Calculated properties

otherwise clean Si(001)-2×1, reaction BCl* → B* + Cl* (decomposition of an adsorbed fragment; the group's Cl moves to a surface Si atom that is bonded to its site) bridging neighbouring atoms of two dimers in one row (Si and Si), 2.36 nm² cell by RPBE//r2SCAN+rVV10 (remark: r2SCAN+rVV10 missed its lab check on barriers; a state with two lone dangling bonds may have a lower, spin-polarized form; the surface rearranged as it relaxed) → activation energy 1.07 eV, activation energy for the back reaction 1.13 eV
amorphous SiO2 with 4.1 OH per nm², reaction O-H* + MoOCl4 → O-MoOCl3* + HCl at a full inhibitor layer of bis(dimethylamino)dimethylsilane (bound by SiMe2(NMe2)2 + H* → SiC4H12N* + C2H7N; 2.1 per nm²), 1.45 nm² cell by HSE06-D3(BJ)//r2SCAN+rVV10 (remark: not checked against measurements; its electronic state is in doubt; one patch of a glass that a learned potential made; the adsorbed precursor is ionized, so this holds only at about one per cell; the slab has a lower form) → activation barrier relative to the adsorbed state 1.48 eV